- Zn3Cu2 [R-3m]: r²SCAN density of states within about 0.2 eV of the Fermi level 0.204 states/eV per atom